P substituting for Al at the (112)[1-10] symmetric tilt grain boundary in θ-CuAl2, substituting for Al 1.9 Å from the boundary plane, one solute atom per 0.83 nm²
functional: r²SCAN
remark: not checked against measurements
energy change on moving the solute from a substitutional site in bulk CuAl2 to the segregation site: -0.08 eV